DFT-HSE06 predicts that a nitrogen antisite on the gallium site in hexagonal gallium mononitride (charge -2, spin 1, about C1 symmetry, nucleus: Ga with 4 N at 1.91 to 1.93 Å, 1.91 Å from the atom with the most spin) (remark: the state is in doubt; the ground state is unsure) has a quadrupole coupling eQVzz/h of ⁶⁹Ga of 26.9 MHz, a field-gradient asymmetry η of 0.43, a net spin on the atom (in its Voronoi cell) of 0.054 electrons, a net s spin on the atom (in its PAW sphere) of 0.019 electrons, a net p spin on the atom (in its PAW sphere) of 0.040 electrons and a net d spin on the atom (in its PAW sphere) of 0.014 electrons.
DD-PBE0 on HSE06 geometries gives the nitrogen-tin pair (N_O–Sn_Ga) in monoclinic gallium sesquioxide (charge +1, spin 1/2, on the Ga site with 6 O at a mean 2.00 Å and the O site with 3 Ga at a mean 1.87 Å, about Cs symmetry, nucleus: Ga with 3 O at 1.82 to 1.85 Å and 1 N at 1.89 Å, 1.89 Å from the atom with the most spin, mean of 2 alike) a quadrupole coupling eQVzz/h of ⁶⁹Ga of 15.6 MHz and a net spin on the atom (in its Voronoi cell) of -0.002 electrons.